Computed values

compound & symmetry & functional & absorption of a small sphere in water (400 to 700 nm) [μm²/μm³] & absorption of a small sphere in water (700 to 1350 nm) [μm²/μm³] \\
\hline
Nb2MoIr & P4/mmm & r²SCAN & 10 & 2.6 \\